DFT results

compound & space group & functional & volume [Å3/atom] \\
\hline
ordered Mg0.75Zn0.25O & P-43m, No. 215 & rigid-ion Morse (force field) & 12 \\